Q: What does PBEsol give for ZrWSi (P-62m)?
A: The heat of formation is -0.59 eV atom⁻¹.

Task: estimate the PBE result for orthorhombic CsI3 (#62).
Answer: heat of formation -1.00 eV atom⁻¹
As measured, it has a formation enthalpy of -361 kJ/mol (orthorhombic).

Task: estimate the LDA result for cubic Cu3Ir (#221).
Answer: heat of formation 0.12 eV atom⁻¹

Task: estimate the r²SCAN+rVV10 result for a two-dimensional structure of rhombohedral SnBiSbTe4 (#160) (number of layers: 1) (remark: doubtful: it includes the strain energy of another functional's geometry).
Answer: heat of formation -0.18 eV atom⁻¹